Calculated properties

At the PBE+D3 level, the gallium aluminum phosphide Ga₅AlP₆ (Cm, monoclinic) (remark: doubtful) shows an average electron effective mass of 0.36 m_e.